Calculated properties

adsorbed NH2 on Mo(110) with preadsorbed NH at 7.1 per nm², supercell area of 1.12 nm² by rev-vdW-DF2 (remark: the layer has a lower arrangement that the search missed; the search may have missed a lower arrangement of the layer) → shortest adsorbate-to-substrate N–Mo bond distance 2.16 Å, r_max(N–H), adsorbate-internal bonds 1.03 Å